With PBEsol, we obtain for interstitial C in cubic BAs [F-43m] (charge +1, 1 unpaired electron) (remark: from a small supercell, whose images affect the defect strongly) a dNN(C–B) of 1.43 Å, a spring constant for stretching between carbon and the closest boron atom of 33.2 eV/Å², a carbon–arsenic distance for the 2 closest arsenic neighbors of 1.89 Å and a harmonic carbon–arsenic stretch constant for the 2 closest arsenic atoms of 13.8 eV/Å².